Simulation summary

Ni$_{5}$Ga$_{2}$Sb (I4/mmm, #139), neutral Sb-on-Ga antisite defect, pure-element reservoirs, 32-atom supercell
functional: PBEsol
formation enthalpy: 1.7 eV

Ca$_{2}$LaCu$_{4}$Si$_{4}$ (Immm, #71), neutral Cu-on-Si antisite defect (3-fold site), pure-element reservoirs, 33-atom supercell
functional: r2SCAN+SOC
remark: doubtful: it includes the strain energy of another functional's geometry
formation enthalpy: 1.4 eV

Pt$_{5}$Ni$_{3}$Si$_{8}$ (Pm, #6), neutral Si vacancy (site 7 of 8), pure-element reservoirs, 32-atom supercell
functional: HSE06
remark: doubtful: it includes the strain energy of another functional's geometry
formation enthalpy: 1.4 eV

Ni2In2Bi (P3m1), neutral Ni-on-Bi antisite, 30-atom cell, from the pure elements
functional: HSE06
remark: doubtful: it includes the strain energy of another functional's geometry
formation enthalpy: 0.0 eV

TlInTiF6 (Cm), neutral F vacancy (site 3 of 4), 36-atom cell, from the pure elements
functional: HSE06
remark: doubtful: it includes the strain energy of another functional's geometry
formation enthalpy: 4.7 eV

CrPd$_{6}$Sn (P4/mmm, #123), neutral Pd vacancy (next to 8 Pd and 4 Sn), pure-element reservoirs, 32-atom supercell
functional: mBEEF
remark: doubtful: it includes the strain energy of another functional's geometry
formation enthalpy: 0.8 eV

Sr$_{2}$Au$_{4}$ZnGe$_{3}$ (P$\bar{4}$m2, #115), neutral C interstitial defect, pure-element reservoirs, 30-atom supercell
functional: MACE-MPA-0 (machine-learned potential)
formation enthalpy: 3.1 eV

Zr$_{4}$PtAg (P4/mmm, #123), neutral Ag-on-Zr antisite defect (14-fold site), pure-element reservoirs, 24-atom supercell
functional: r²SCAN
formation enthalpy: 1.0 eV

MgPt$_{6}$Sn (P4/mmm, #123), neutral Pt vacancy (next to 4 Mg and 8 Pt), pure-element reservoirs, 32-atom supercell
functional: HSE06
remark: doubtful: it includes the strain energy of another functional's geometry
formation enthalpy: 2.3 eV

Rb2NaScBr6 (I4/m), neutral Br interstitial, 30-atom cell, from the pure elements
functional: PBEsol
formation enthalpy: 0.9 eV

BaLa$_{2}$Zn$_{3}$ (P4/mmm, #123), neutral Zn-on-La antisite defect, pure-element reservoirs, 24-atom supercell
functional: r²SCAN
formation enthalpy: 1.0 eV

SnSi3C2Ge2 (C2), neutral Sn vacancy, 32-atom cell, from the pure elements
functional: r2SCAN+D3(BJ)+SOC
remark: doubtful: it includes the strain energy of another functional's geometry
formation enthalpy: 2.4 eV

CaYIr$_{4}$ (F$\bar{4}$3m, #216), neutral B interstitial defect, pure-element reservoirs, 24-atom supercell
functional: HSE06
remark: doubtful: it includes the strain energy of another functional's geometry
formation enthalpy: 1.2 eV

La6BiSb3Te2 (P-1), neutral La vacancy (next to 3 Sb and 3 Te), 36-atom cell, from the pure elements
functional: r2SCAN+SOC
remark: doubtful: it includes the strain energy of another functional's geometry
formation enthalpy: 3.0 eV

V2Sn2S3Se5, neutral S vacancy (site 1 of 3) in a sheet, 36-atom cell, from the pure elements
functional: PBEsol
formation enthalpy: 1.9 eV

Ti$_{4}$GeC$_{2}$P (P$\bar{6}$m2, #187), neutral Ge interstitial, pure-element reservoirs, 32-atom supercell
functional: BEEF-vdW
remark: doubtful: it includes the strain energy of another functional's geometry
formation enthalpy: 3.2 eV

In$_{5}$AlP$_{4}$Sb$_{2}$ (Pmm2, #25), neutral Al-on-Sb antisite defect, pure-element reservoirs, 24-atom supercell
functional: r²SCAN
remark: doubtful
formation enthalpy: 2.1 eV

NbSi$_{7}$C$_{8}$ (P$\bar{4}$m2, #115), neutral Si vacancy (site 3 of 3), pure-element reservoirs, 64-atom supercell
functional: MACE-MPA-0 (machine-learned potential)
formation enthalpy: 5.7 eV

InAl$_{3}$N$_{4}$ (Pm, #6), neutral N vacancy (site 3 of 8), pure-element reservoirs, 32-atom supercell
functional: r2SCAN+D3(BJ)
remark: doubtful: it includes the strain energy of another functional's geometry
formation enthalpy: 4.1 eV

MgAuIn (P$\bar{6}$2m, #189), neutral In vacancy, pure-element reservoirs, 27-atom supercell
functional: r²SCAN
formation enthalpy: 0.9 eV

Ca$_{3}$La$_{2}$ (R$\bar{3}$m, #166), neutral Ca vacancy (next to 9 Ca and 3 La), 35-atom cell, Ca-rich growth conditions
functional: HSE06
remark: doubtful: it includes the strain energy of another functional's geometry
formation enthalpy: 1.2 eV

Cd$_{8}$S$_{2}$Se$_{5}$Te (Cm, #8), neutral Se vacancy (site 5 of 5), pure-element reservoirs, 32-atom supercell
functional: PET-OMat-S (machine-learned potential)
formation enthalpy: 2.5 eV

Ba$_{4}$SrAu$_{2}$O$_{8}$ (I4/mmm, #139), neutral Sr-on-Ba antisite defect, pure-element reservoirs, 30-atom supercell
functional: r²SCAN
formation enthalpy: -0.2 eV

Ga$_{8}$P$_{3}$As$_{2}$Sb$_{3}$ (P3m1, #156), neutral Ga vacancy (next to 4 P), pure-element reservoirs, 48-atom supercell
functional: r2SCAN+rVV10
formation enthalpy: 4.2 eV